{"compound": "TaNbS4", "space_group": "P-3m1", "method": "r²SCAN+rVV10, for the best-conducting or the mean polarisation", "lowest plasmon energy for the most conductive or the average polarisation [eV]": 21.60}
{"compound": "AlCaB₄", "space_group": "P6/mmm", "method": "r²SCAN, for the best-conducting or the mean polarisation", "lowest plasmon energy for the most conductive or the average polarisation [eV]": 18.87}
{"compound": "Be₂Hf", "space_group": "P6/mmm", "method": "r²SCAN, for the best-conducting or the mean polarisation", "lowest plasmon energy for the most conductive or the average polarisation [eV]": 18.21}
{"compound": "ZnBaSi", "space_group": "P6₃/mmc", "method": "r²SCAN+rVV10, for the best-conducting or the mean polarisation", "lowest plasmon energy for the most conductive or the average polarisation [eV]": 10.81}